DFT results

beta-Si3N4 [P6_3/m], defect pair of P on the Si site and interstitial H, charge +1, spin 1/2, about C1 symmetry, nucleus: N with 3 Si at 1.73 to 1.75 Å, 2.41 Å from the atom with the most spin by r2SCAN on HSE06 geometries (remark: this charge is never the stable one; in a test radical the isotropic part was over 25% off the all-electron value) → isotropic ¹⁴N hyperfine coupling a 7.06 MHz, axial ¹⁴N hyperfine coupling b (A∥ = a + 2b) 3.22 MHz
sinoite (Si2N2O), defect pair of C on the N site and a N monovacancy, charge +3, spin 1/2, about C1 symmetry, nucleus: N with 3 Si at 1.64 to 1.76 Å, 2.88 Å from the atom with the most spin by DFT-HSE06 → isotropic ¹⁴N hyperfine coupling a 6.24 MHz, axial ¹⁴N hyperfine coupling b (A∥ = a + 2b) 1.87 MHz, quadrupole coupling eQVzz/h of ¹⁴N -2.12 MHz, field-gradient asymmetry η 0.10, net spin on the atom (in its Voronoi cell) 0.032 electrons, net s spin on the atom (in its PAW sphere) 0.002 electrons